Computed values

crystal & system & theory & remark & result \\
\hline
reaction SiI* → I* + Si* on Ru/Si-terminated CsCl-type RuSi(110) & - & rev-vdW-DF2 & this method missed its lab check & transition-state energy relative to the adsorbed reactant 0.30 eV \\
gas-phase electron-impact dissociative ionization e + TaCl2Br → TaCl2⁺ + Br + 2e & - & ωB97M-V//ωB97X-D3(BJ) & not checked against measurements; a ground state's spin is unsure & thermochemical onset at 0 K 11.76 eV \\
amorphous mixed oxide of indium, gallium and zinc in the atomic proportions 2:1:1 & Ga atom (with a share of the trapped electrons; neighbours O at 1.86, 1.93 and 1.97 Å; nearest metal In at 2.76 Å; 3.13 Å from the defect) at interstitial H (charge -1; as a hydroxyl; nearest metals Zn at 2.5 Å, Ga at 2.8 Å, In at 2.8 Å, In at 3.0 Å and In at 3.0 Å) & r2SCAN & a learned potential made the glass; it may ionize in a larger cell; metals trap two of the electrons, and in HSE06 such forms are almost never as stable as charge +1 & number of s electrons gained within the atom's sphere on introducing the defect 0.10 \\
12.5 cat.% Y-doped ZrO2 in the m-phase (P21/c) with 3.12% of its O sites vacant for charge balance and the dopants progressively filling adjoining cation layers perpendicular to the b direction of the ferroelectric cell & stress-free, Zr28Y4O62 cell & r2SCAN & - & orientationally averaged static dielectric constant, clamped cell 19.7; average high-frequency dielectric constant ε_∞ 4.69; lowest principal static κ at fixed strain 17.0; middle eigenvalue of the static dielectric tensor at fixed strain 20.8; maximum principal value of the clamped static dielectric tensor (constant strain) 21.3 \\